First-principles data

Task: estimate the DFT (r2SCAN) result for MnCoIrSn [F-43m].
Answer: formation energy -0.28 eV per atom

Task: estimate the DFT (r2SCAN) result for monoclinic Cu7 Pt5 [P2, No. 3].
Answer: formation energy -0.15 eV per atom

Task: estimate the r2SCAN+rVV10 result for KLiThTe3 [P21/m].
Answer: formation energy -1.37 eV per atom

Task: estimate the DFT (r2SCAN) result for orthorhombic Cs1 Li1 O4 S1 [Pnma, No. 62].
Answer: formation energy -2.06 eV per atom

Q: What does r2SCAN+rVV10 give for monoclinic Au1 Ca1 La1 Se3 [P2_1/m, No. 11]?
A: The formation energy is -1.66 eV per atom.

Q: What does DFT (r2SCAN) give for hexagonal As2 Ge1 Ru3 Sc3 [P-62m, No. 189]?
A: The formation energy is -1.05 eV per atom.

Task: estimate the DFT (r2SCAN) result for trigonal La2 Pt6 Zn1 [P-3m1, No. 164].
Answer: formation energy -0.97 eV per atom

Task: estimate the DFT (r2SCAN) result for cubic Pt1 Sr2 [Fm-3m, No. 225].
Answer: formation energy -0.71 eV per atom

Q: What does DFT (r2SCAN) give for tetragonal Ca5 Ga2 Ge1 [I4/mcm, No. 140]?
A: The formation energy is -0.52 eV per atom.

Q: What does r2SCAN+rVV10 give for Hg3Nb2(SO4)F10 [Fdd2]?
A: The formation energy is -2.41 eV per atom.

Q: What does DFT (r2SCAN) give for orthorhombic Co2 Rh1 Zr6 [Immm, No. 71]?
A: The formation energy is -0.29 eV per atom.

Task: estimate the DFT (r2SCAN) result for trigonal C1 Ge2 N1 Nb4 [P-3m1, No. 164].
Answer: formation energy -0.68 eV per atom